Simulation summary

Within r²SCAN+D3(BJ)-ATM, the (001) surface of Sc2O in I41/amd (12.0 Å film) is found to have an electronic DOS in a window of about ±0.2 eV centered on the Fermi energy of 0.710 states/eV per atom.

Mg2Pt6B in Fm-3m, No. 225 was studied in SCAN+rVV10, where its electronic DOS in a window of about ±0.4 eV centered on the Fermi energy equals 0.458 states/eV per atom.

Within r2SCAN, a (101)-oriented film of Co3Ni2Al5 (≈11-Å-thick layer, film plane {510} in the underlying cubic frame) is found to have a magnetization M of 0.21 μB per atom.

Within HSE06, the Sc3Zn2Ga(110) surface in P4/mmm, No. 123 (4.7-Å-thick slab) (remark: doubtful: it includes the strain energy of another functional's geometry) is found to have a specific surface energy of 1.41 J m-2.

A neutral Rh vacancy in SrRh4P3 in P4/mmm, No. 123 (32-atom cell, chemical potentials of the pure elements) was studied in r2SCAN, where its formation energy E_f equals 2.07 eV.

Within BEEF-vdW, W substituting for Nb (site 1 of 5) in Nb14MoRh in P4/mmm (1 in 28) is found to have an electronic DOS in a window of about ±0.4 eV centered on the Fermi energy of 1.044 states/eV per atom.

Hf10Zn4AlGa in Cmmm was studied in r²SCAN+rVV10, where its V/N equals 18.7 Å3/atom.

Within PBEsol, TiMo3Se7Te in P1, No. 1 is found to have an electronic DOS in a window of about ±0.4 eV centered on the Fermi energy of 0.414 states/eV per atom.

Within r²SCAN+D3(BJ), a 2D sheet of Hf5S5Se3Te2 in Cm, No. 8 (layer number N = 1) is found to have an ionisation energy of 5.21 eV.

Within r²SCAN+D3(BJ)-ATM, CaGa2O4 in Fd-3m is found to have a computed width of the largest electronic gap close to E_F of 3.521 eV and a computed occupied-unoccupied gap of 3.521 eV.

the NbMnRuIr(110) surface in F-43m, No. 216 (4.4-Å-thick slab) was studied in r2SCAN, where its specific surface energy equals 2.34 J m-2.

TaSi2 in P3_112, No. 151 was studied in vdW-DF3-opt1, where its electronic DOS in a window of about ±0.4 eV centered on the Fermi energy equals 0.301 states/eV per atom.